{"formula": "InGaZnO₄ with an amorphous structure", "case": "O atom (bonded to 1 In, 1 Ga and 2 Zn; 3.75 Å from the defect) at interstitial H (charge -1; as a hydroxyl; nearest metals Zn at 2.4 Å, Ga at 2.4 Å, Zn at 2.5 Å, In at 2.7 Å and In at 2.8 Å)", "xc": "r2SCAN", "remark": "not checked against measurements; a learned potential made the glass; metals trap two of the electrons, and in HSE06 such forms are almost never as stable as charge +1; without the cell's charged background, about 0.2 eV higher per unit of positive charge; with the core hole its sign may differ", "initial-state chemical shift of the O 1s binding energy from its mean in the defect-free film [eV]": 0.16, "ΔE_B(O 1s, initial state) with respect to the same site in the defect-free cell [eV]": 0.13}
{"formula": "amorphous In-Ga-Zn-O (In:Ga:Zn = 5:1:3)", "case": "O atom (bonded to 2 In, 1 Ga and 1 Zn; 2.66 Å from the defect) at an O vacancy holding one H (charge +1; as H on metal; the missing O was bonded to 1 Ga and 2 Zn; nearest metals Ga at 1.8 Å, Zn at 2.0 Å, Zn at 2.3 Å, Zn at 2.9 Å and Zn at 3.2 Å)", "xc": "r2SCAN", "remark": "not checked against measurements; a learned potential made the glass; without the cell's charged background, about 0.2 eV higher per unit of positive charge; with the core hole its sign may differ", "initial-state chemical shift of the O 1s binding energy from its mean in the defect-free film [eV]": 0.51, "ΔE_B(O 1s, initial state) with respect to the same site in the defect-free cell [eV]": 0.14}
{"formula": "amorphous In-Ga-Zn-O (In:Ga:Zn = 2:1:1)", "case": "O atom (bonded to 3 In and 1 Ga; 3.00 Å from the defect) at an O vacancy holding two H (charge 0; as two H on metals; the missing O was bonded to 1 In, 1 Ga and 2 Zn; nearest metals In at 1.9 Å, Ga at 2.0 Å, Zn at 2.1 Å, Zn at 2.2 Å and Zn at 3.6 Å)", "xc": "r2SCAN", "remark": "not checked against measurements; a learned potential made the glass; with the core hole its sign may differ", "initial-state chemical shift of the O 1s binding energy from its mean in the defect-free film [eV]": 0.20, "ΔE_B(O 1s, initial state) with respect to the same site in the defect-free cell [eV]": -0.03}
{"formula": "amorphous In-Ga-Zn-O (In:Ga:Zn = 1:1:2)", "case": "O atom (bonded to 2 In, 1 Ga and 1 Zn; 2.81 Å from the defect) at interstitial H (charge -1; as H on metal; nearest metals Ga at 1.6 Å, Zn at 1.9 Å, Zn at 2.3 Å, In at 3.0 Å and Zn at 3.2 Å)", "xc": "r2SCAN", "remark": "not checked against measurements; a learned potential made the glass; usually not the lowest form at this charge; includes a lasting rearrangement of the glass; without the cell's charged background, about 0.2 eV higher per unit of positive charge; with the core hole its sign may differ", "initial-state chemical shift of the O 1s binding energy from its mean in the defect-free film [eV]": 0.21, "ΔE_B(O 1s, initial state) with respect to the same site in the defect-free cell [eV]": 0.14}
{"formula": "amorphous In-Ga-Zn-O (In:Ga:Zn = 5:1:6)", "case": "O atom (bonded to 2 In and 2 Zn; 2.87 Å from the defect) at interstitial H (charge -1; as H on metal; nearest metals In at 1.8 Å, Zn at 2.2 Å, Zn at 2.5 Å, Zn at 3.2 Å and In at 3.3 Å)", "xc": "r2SCAN", "remark": "not checked against measurements; a learned potential made the glass; usually not the lowest form at this charge; without the cell's charged background, about 0.2 eV higher per unit of positive charge; with the core hole its sign may differ", "initial-state chemical shift of the O 1s binding energy from its mean in the defect-free film [eV]": -0.37, "ΔE_B(O 1s, initial state) with respect to the same site in the defect-free cell [eV]": -0.12}
{"formula": "amorphous In-Ga-Zn-O (In:Ga:Zn = 4:1:1)", "case": "O atom (neighbours Zn at 1.88 Å (which has 4 O), Zn at 1.95 Å (5 O), In at 2.10 Å (5 O); 2.62 Å from the defect) at interstitial H (charge -1; as H on metal; nearest metals In at 1.8 Å, In at 2.5 Å, In at 2.9 Å, Zn at 3.3 Å and Zn at 3.5 Å)", "xc": "r2SCAN", "remark": "not checked against measurements; a learned potential made the glass; usually not the lowest form at this charge; includes a lasting rearrangement of the glass; without the cell's charged background, about 0.2 eV higher per unit of positive charge; with the core hole its sign may differ", "initial-state chemical shift of the O 1s binding energy from its mean in the defect-free film [eV]": -0.47, "ΔE_B(O 1s, initial state) with respect to the same site in the defect-free cell [eV]": -0.96}
{"formula": "Ga-Zn-O in the amorphous phase (Ga:Zn at. ratio 2:1)", "case": "O atom (bonded to 3 Ga; 2.78 Å from the defect) at interstitial H (charge -1; as H on metal; nearest metals Ga at 1.6 Å, Ga at 1.9 Å, Ga at 2.6 Å, Zn at 2.7 Å and Zn at 3.2 Å)", "xc": "r2SCAN", "remark": "not checked against measurements; a learned potential made the glass; usually not the lowest form at this charge; without the cell's charged background, about 0.2 eV higher per unit of positive charge; with the core hole its sign may differ", "initial-state chemical shift of the O 1s binding energy from its mean in the defect-free film [eV]": 0.04, "ΔE_B(O 1s, initial state) with respect to the same site in the defect-free cell [eV]": -0.23}
{"formula": "In-Zn-O in the amorphous phase (In:Zn at. ratio 1:1)", "case": "O atom (bonded to 3 In and 1 Zn; 2.82 Å from the defect) at an O vacancy (charge +2; the missing O was bonded to 2 In and 1 Zn; nearest metals In at 2.1 Å, Zn at 2.2 Å, In at 2.3 Å, Zn at 2.9 Å and In at 2.9 Å)", "xc": "r2SCAN", "remark": "not checked against measurements; a learned potential made the glass; without the cell's charged background, about 0.2 eV higher per unit of positive charge; with the core hole its sign may differ", "initial-state chemical shift of the O 1s binding energy from its mean in the defect-free film [eV]": 0.68, "ΔE_B(O 1s, initial state) with respect to the same site in the defect-free cell [eV]": 0.21}
{"formula": "In-Ga-O in the amorphous phase (In:Ga at. ratio 3:1)", "case": "O atom (bonded to 4 In; 2.58 Å from the defect) at interstitial H (charge +1; as a hydroxyl; nearest metals Ga at 2.4 Å, In at 2.5 Å, Ga at 2.5 Å, In at 2.5 Å and In at 2.6 Å)", "xc": "r2SCAN", "remark": "not checked against measurements; a learned potential made the glass; the structure isn't a minimum in HSE06; without the cell's charged background, about 0.2 eV higher per unit of positive charge; with the core hole its sign may differ", "initial-state chemical shift of the O 1s binding energy from its mean in the defect-free film [eV]": -0.08, "ΔE_B(O 1s, initial state) with respect to the same site in the defect-free cell [eV]": 0.18}
{"formula": "amorphous In-Ga-Zn oxide (In:Ga:Zn = 1:1:4)", "case": "O atom (bonded to 2 Ga and 2 Zn; to 2 Ga and 1 Zn without the defect; 2.80 Å from the defect) at an O vacancy holding one H (charge -1; as H on metal; the missing O was bonded to 1 In, 1 Ga and 2 Zn; nearest metals Zn at 1.6 Å, In at 1.6 Å, Zn at 2.1 Å, Zn at 2.4 Å and Ga at 2.9 Å)", "xc": "r2SCAN", "remark": "not checked against measurements; a learned potential made the glass; it may ionize in a larger cell; metals trap two of the electrons, and in HSE06 such forms are almost never as stable as charge +1; without the cell's charged background, about 0.2 eV higher per unit of positive charge; with the core hole its sign may differ", "initial-state chemical shift of the O 1s binding energy from its mean in the defect-free film [eV]": -0.03, "ΔE_B(O 1s, initial state) with respect to the same site in the defect-free cell [eV]": -0.13}
{"formula": "amorphous In-Ga-Zn-O (In:Ga:Zn = 3:2:1)", "case": "O atom (bonded to 3 In; 1.58 Å from the defect) at interstitial H (charge +1; as a hydroxyl; nearest metals Ga at 2.4 Å, In at 2.6 Å, In at 2.9 Å, In at 2.9 Å and In at 3.1 Å)", "xc": "r2SCAN", "remark": "not checked against measurements; a learned potential made the glass; includes a lasting rearrangement of the glass; without the cell's charged background, about 0.2 eV higher per unit of positive charge; with the core hole its sign may differ", "initial-state chemical shift of the O 1s binding energy from its mean in the defect-free film [eV]": -0.03, "ΔE_B(O 1s, initial state) with respect to the same site in the defect-free cell [eV]": 0.48}
{"formula": "In-Ga-O in the amorphous phase (In:Ga at. ratio 1:2)", "case": "O atom (bonded to 3 Ga; 3.71 Å from the defect) at interstitial H (charge +1; as a hydroxyl; nearest metals Ga at 2.3 Å, In at 2.5 Å, In at 2.5 Å, Ga at 2.7 Å and Ga at 2.9 Å)", "xc": "r2SCAN", "remark": "not checked against measurements; a learned potential made the glass; without the cell's charged background, about 0.2 eV higher per unit of positive charge; with the core hole its sign may differ", "initial-state chemical shift of the O 1s binding energy from its mean in the defect-free film [eV]": -0.40, "ΔE_B(O 1s, initial state) with respect to the same site in the defect-free cell [eV]": 0.14}
{"formula": "amorphous In-Ga-Zn-O (In:Ga:Zn = 1:2:1)", "case": "O atom (bonded to 2 In and 1 Ga; 2.99 Å from the defect) at interstitial H (charge +1; as a hydroxyl; nearest metals In at 2.7 Å, Ga at 2.9 Å, In at 2.9 Å, Ga at 3.2 Å and Ga at 3.3 Å)", "xc": "r2SCAN", "remark": "not checked against measurements; a learned potential made the glass; includes a lasting rearrangement of the glass; without the cell's charged background, about 0.2 eV higher per unit of positive charge; with the core hole its sign may differ", "initial-state chemical shift of the O 1s binding energy from its mean in the defect-free film [eV]": -0.22, "ΔE_B(O 1s, initial state) with respect to the same site in the defect-free cell [eV]": 0.12}
{"formula": "Ga₂O₃ with an amorphous structure", "case": "O atom (bonded to 3 Ga; 2.69 Å from the defect) at interstitial H (charge -1; as a hydroxyl; nearest metals Ga at 2.3 Å, Ga at 2.5 Å, Ga at 2.6 Å, Ga at 2.9 Å and Ga at 3.2 Å)", "xc": "r2SCAN", "remark": "not checked against measurements; a learned potential made the glass; metals trap two of the electrons, and in HSE06 such forms are almost never as stable as charge +1; includes a lasting rearrangement of the glass; without the cell's charged background, about 0.2 eV higher per unit of positive charge; with the core hole its sign may differ", "initial-state chemical shift of the O 1s binding energy from its mean in the defect-free film [eV]": -0.50, "ΔE_B(O 1s, initial state) with respect to the same site in the defect-free cell [eV]": -0.58}
{"formula": "amorphous Ga-Zn oxide (Ga:Zn = 1:2)", "case": "O atom (neighbours Ga at 1.86 Å (which has 4 O), Zn at 1.95 Å (4 O), Zn at 1.97 Å (4 O), Zn at 2.20 Å (4 O)), defect-free, quenched sample 2", "xc": "r2SCAN", "remark": "not checked against measurements; a learned potential made the glass", "initial-state chemical shift of the O 1s binding energy from its mean in the defect-free film [eV]": 0.35}
{"formula": "amorphous In2O3", "case": "O atom (bonded to 3 In; to 4 In without the defect; 1.50 Å from the defect) at an O vacancy (charge +2; the missing O was bonded to 3 In; nearest metals In at 2.1 Å, In at 2.1 Å, In at 2.3 Å, In at 3.5 Å and In at 3.6 Å)", "xc": "r2SCAN", "remark": "not checked against measurements; a learned potential made the glass; includes a lasting rearrangement of the glass; without the cell's charged background, about 0.2 eV higher per unit of positive charge; with the core hole its sign may differ", "initial-state chemical shift of the O 1s binding energy from its mean in the defect-free film [eV]": 0.20, "ΔE_B(O 1s, initial state) with respect to the same site in the defect-free cell [eV]": 0.08}